Q: What does DFT-r2SCAN give for La2Y2Ge2N (space group I4/mmm)?
A: The bulk/shear modulus ratio is 1.64, the longitudinal sound velocity is 4.96 km s⁻¹, the shear sound velocity is 2.87 km s⁻¹, the average elastic wave velocity v<sub>m</sub> is 3.19 km s⁻¹, the θ<sub>D</sub> is 325 K and the minimum lattice thermal conductivity is 0.70 W/(m K).

Task: estimate the DFT-r2SCAN result for the Ca-Pd-Pt compound Ca<sub>3</sub>PdPt<sub>2</sub> (space group Cmmm) (remark: metallic, and in good metals electrons carry most of the heat).
Answer: bulk/shear modulus ratio 2.88, longitudinal sound velocity 3.62 km s⁻¹, shear sound velocity 1.76 km s⁻¹, average elastic wave velocity v<sub>m</sub> 1.98 km s⁻¹, θ<sub>D</sub> 214 K and minimum lattice thermal conductivity 0.52 W/(m K)